Computed values

- orthorhombic Cr1 S3 Sm1 in Pnma, No. 62, for T = 600 K: DFT (r2SCAN) lattice thermal conductivity κL of an individual 100 nm crystallite along the a axis 1.2 W m⁻¹ K⁻¹, lattice thermal conductivity along the b axis within a single 100 nm grain 3.0 W m⁻¹ K⁻¹, lattice thermal conductivity κL of an individual 100 nm crystallite along the c axis 1.4 W m⁻¹ K⁻¹
- 3R-TaSe2 in R3m: r²SCAN+rVV10 root-mean-square displacement of Ta along one axis at 298 K 0.081 Å, root-mean-square displacement of Se along one axis at 298 K 0.084 Å
- orthorhombic F2 Mn1 in Pbcn, No. 60, for T = 300 K: r²SCAN+U frequency ω at which the normalized cumulative κL of 100 nm grains reaches 50% 76 cm-1, frequency ω at which the normalized cumulative κL of 100 nm grains reaches 90% 235 cm-1
- monoclinic Cr1 O7 P2 Sr1 in P21/c, No. 14: r²SCAN+U RMS atomic displacement (P, a axis, 298 K) 0.076 Å, root-mean-square displacement of phosphorus atoms along b at 298 K 0.073 Å, r.m.s. amplitude of thermal vibration of P along the c-axis at T = 298 K 0.071 Å, RMS atomic displacement (O, a axis, 298 K) 0.100 Å, root-mean-square displacement of oxygen atoms along b at 298 K 0.095 Å, r.m.s. amplitude of thermal vibration of O along the c-axis at T = 298 K 0.093 Å
- monoclinic ordered Sc2Te2.5S0.5 in C2/m, No. 12: r²SCAN+rVV10 average Sc vibrational frequency ωav 179 cm-1, average Te vibrational frequency ωav 102 cm-1, average S vibrational frequency ωav 198 cm-1
- AgScO2 in P63/mmc: DFT (r2SCAN) % change in a per 1% change in cell volume 0.41, axial strain εc (%) at a volume strain of 1% 0.18
- triclinic Mn1 O7 P2 in P-1, No. 2, for T = 600 K: r²SCAN+U cubic force at classical thermal amplitudes (% of harmonic) 18, percent of heat-carrying phonon scattering due to four-phonon processes 25, wave-like tunneling share of κL in percent 16
- double perovskite Ca2InTaO6, for T = 300 K: DFT (r2SCAN) phonon thermal conductivity 5.0 W m⁻¹ K⁻¹, isotopically pure κph 5.0 W m⁻¹ K⁻¹, polycrystalline lattice thermal conductivity (100 nm grain size) 3.6 W m⁻¹ K⁻¹, lattice thermal diffusivity (D_lat) 1.9 mm²/s, isochoric volumetric heat capacity 2.64 MJ/(m³ K), heat-capacity-weighted anharmonic phonon linewidth as a percentage of frequency 2.4